{"formula": "free-standing HfO2 slab (parent phase: tetragonal P42/nmc, orientation: (101), cation layers: 3)", "case": "indexed on a 3.6 × 3.6 × 5.2 Å cell, bare", "xc": "HSE06 on r2SCAN+rVV10 geometries", "remark": "not checked against measurements; the k-mesh can miss a band edge", "ionisation energy (mean of both faces) [eV]": 7.86, "electron affinity (mean of both faces) [eV]": 1.88, "calculated band gap (counting any surface states) [eV]": 5.98}
{"formula": "slab model of the orthorhombic Pca21 ZrO2 (101) surface (free-standing, 8 cation layers)", "case": "polar axis c, with 1 H2O taken up on each face and 1 × (H⁺ taken off on the positive face and H⁺ added on the negative face) per 37 Å² cell", "xc": "one-shot HSE06 on r2SCAN+rVV10 orbitals and geometries", "remark": "this method missed its lab check; sensitive to the arrangement of H; the k-mesh can miss a band edge", "ionisation energy (from the bulk band edge, polarization's positive face) [eV]": 6.98, "ionisation energy (from the bulk band edge, polarization's negative face) [eV]": 7.41}